Computed values

1. RuSi (Pm$\bar{3}$m), uniaxial strain ⊥ (111), zero transverse strain: r²SCAN (remark: past the first instability in r2SCAN) shortest Si-Si distance (among the unstrained crystal's neighbours, at the highest stress) 3.52 Å, longest Si-Si distance (among the unstrained crystal's neighbours, at the highest stress) 3.52 Å